[r²SCAN+SOC] In3Pt2Rh2Sc (Cm, #8) (remark: doubtful: it includes the strain energy of another functional's geometry): energy of mixing from ScRh4In3 and ScPt4In3 in the R-3m structure = -0.194 meV/atom
[HSE06 hybrid DFT] AuKO2 (Cmcm, #63), neutral lithium at an interstitial site, 48-atom simulation cell: calculated widest gap near the Fermi level = 2.487 eV, calculated gap between filled and empty levels = 0.096 eV, net spin moment of the cell = 1 μB, largest spin moment on one atom = 0.127 μB
[r²SCAN+D3(BJ)] InAt3 (C2/m, #12), nanosheet, 2-layer: ionization energy = 6.00 eV
[HSE06 hybrid DFT] alpha-GeTe (R3m), V substituting for Ge, 1 in 16 (remark: doubtful: it includes the strain energy of another functional's geometry): substitution energy = -1.47 eV
[DFT (PBEsol)] Pt3YAs (100) (I4mm, #107), 10.0 Å thick: surface energy = 1.59 J/m²
[HSE06 hybrid DFT] GaCuGe (110) (F-43m, #216), 6.1 Å thick: work function = 4.62 eV
[evGW@r²SCAN] Sn2Pb6Te3SSe4 (Cm, #8): calculated band gap = 0.56 eV
[MACE-MPA-0 (machine-learned potential)] Cu6Pt (R-3, #148), neutral oxygen at an interstitial site, 28-atom supercell, Cu-rich conditions: formation energy = -0.03 eV
[DFT (PBEsol)] InCuAg2Se4 (100) (I-42m, #121), 3.6 Å thick: ionization energy = 5.71 eV
[HSE06 hybrid DFT] Ba2Ir3AgSn4 (P-4m2), neutral Sn vacancy (site 3 of 3), 30-atom cell: density of states within about 0.4 eV of the Fermi level = 0.467 states/eV per atom
[r2SCAN meta-GGA] Sc2N (R-3m, #166), neutral nitrogen monovacancy (site 2 of 2), 24-atom simulation cell: density of states within about 0.4 eV of the Fermi level = 0.867 states/eV per atom
[r²SCAN+SOC] ZrScS (P4/nmm, #129), indium-on-scandium substitution, 1-in-8 replacement: density of states within about 0.4 eV of the Fermi level = 0.706 states/eV per atom
[HSE06 hybrid DFT] GaCdSbTe (11-20) (R3m, #160), 6.6 Å thick: calculated band gap = 1.18 eV
[r2SCAN meta-GGA] CrLi2NaO4 (I-42m, #121), neutral lithium antisite on the chromium site, 32-atom simulation cell (remark: doubtful: the moment doesn't fit the electron count, so bands are partly filled on this k-mesh): net spin moment of the cell = 2.273 μB, largest spin moment on one atom = 0.548 μB
[r²SCAN+rVV10] Pd2Te3 (R-3m), (11-20) surface, 8.1 Å film: work function = 4.76 eV
[HSE06 hybrid DFT] ordered In0.5Ga0.5S (I4/mcm, #140), mercury-on-gallium substitution, 1-in-8 replacement: substitution energy = 2.49 eV